Calculated properties

r2SCAN gives ScTaC2 (No. 166) a crystal density of 8.87 g cm⁻³, a cohesive energy of the solid of 7.63 eV per atom and a DOS at the Fermi level of 0.121 per eV per atom.
Experimentally, Ge(SeO3)2 (Pa-3) has a density of 4.64 g/cm³ (β, cubic, single crystal, X-ray density from lattice parameters). r²SCAN+rVV10 predicts that Ge(SeO3)2 (No. 205) has a crystal density of 4.67 g cm⁻³, an energy above the convex hull of competing phases of -38 meV atom⁻¹ and a cohesive energy of the solid of 4.13 eV per atom.
r2SCAN gives Pt3CuAg2 (No. 166) a crystal density of 15.70 g cm⁻³, an energy above the convex hull of competing phases of 7 meV atom⁻¹, a cohesive energy of the solid of 4.55 eV per atom and a DOS at the Fermi level of 0.39 per eV per atom.
r²SCAN+rVV10 predicts that RuAlSb (No. 64) has a crystal density of 7.53 g cm⁻³, an energy above the convex hull of competing phases of 295 meV atom⁻¹, a cohesive energy of the solid of 4.64 eV per atom and a DOS at the Fermi level of 0.22 per eV per atom.
r²SCAN+rVV10 predicts that CaPbCdF6 (No. 129) has a crystal density of 6.11 g cm⁻³, an energy above the convex hull of competing phases of 26 meV atom⁻¹ and a cohesive energy of the solid of 4.44 eV per atom.
r2SCAN gives YCuO3 (No. 12) (no spin) a crystal density of 5.45 g cm⁻³ and a cohesive energy of the solid of 5.60 eV per atom.
r²SCAN+rVV10 gives KBeAs (No. 129) a crystal density of 3.27 g cm⁻³, an energy above the convex hull of competing phases of 73 meV atom⁻¹ and a cohesive energy of the solid of 3.10 eV per atom.
r2SCAN gives GaB26As27 (No. 5) a crystal density of 5.22 g cm⁻³ and a cohesive energy of the solid of 4.56 eV per atom.
r²SCAN+U predicts that SrV11As8O35 (No. 75) has a crystal density of 4.03 g cm⁻³ and an energy above the convex hull of competing phases of 36 meV atom⁻¹.
r2SCAN gives Ti3N2 (Immm) a crystal density of 5.03 g cm⁻³, an energy above the convex hull of competing phases of 4 meV atom⁻¹, a cohesive energy of the solid of 6.39 eV per atom and a DOS at the Fermi level of 0.46 per eV per atom.
r2SCAN gives Zr8Co7Bi8 (No. 6) a crystal density of 9.95 g cm⁻³, an energy above the convex hull of competing phases of 38 meV atom⁻¹, a cohesive energy of the solid of 4.60 eV per atom and a DOS at the Fermi level of 0.28 per eV per atom.
PBEsol predicts that TaNbC (P3m1) has a crystal density of 11.54 g cm⁻³, an energy above the convex hull of competing phases of 6 meV atom⁻¹ and a DOS at the Fermi level of 0.25 per eV per atom.
r2SCAN gives AgCu2TaSe4 (P-42m) a crystal density of 6.08 g cm⁻³, an energy above the convex hull of competing phases of -7 meV atom⁻¹ and a cohesive energy of the solid of 4.16 eV per atom.
r2SCAN gives Zr2Sb (No. 139) a crystal density of 7.42 g cm⁻³, an energy above the convex hull of competing phases of -26 meV atom⁻¹, a cohesive energy of the solid of 5.39 eV per atom and a DOS at the Fermi level of 0.64 per eV per atom.
r2SCAN predicts that Zn5I2O12 (No. 201) has a crystal density of 6.05 g cm⁻³, an energy above the convex hull of competing phases of 41 meV atom⁻¹ and a cohesive energy of the solid of 3.28 eV per atom.
r2SCAN predicts that CoPd2 (I4/mmm) has a crystal density of 10.90 g cm⁻³, an energy above the convex hull of competing phases of -9 meV atom⁻¹, a cohesive energy of the solid of 4.32 eV per atom and a DOS at the Fermi level of 0.68 per eV per atom.